When a surface Zr atom (bonded to 6 O, and to N of the adsorbate; 1.0 Å below the adsorbate-free surface's top heavy atom) beside the adsorbed product of the step O-H* + Zr(NMe2)4 → O-Zr(NMe2)3* + HNMe2 on hydroxylated monoclinic ZrO2(001) surface (7.5 bridging OH/nm²) (coverage 0.93 per nm²) is calculated with PBEsol ΔSCF on r2SCAN+rVV10 geometries (remark: its lab check passed, but had no case like this; the product may have lower forms; less sure for a transition metal in a compound), the Zr 3d5/2 BE shift from the substrate signal is -0.14 eV.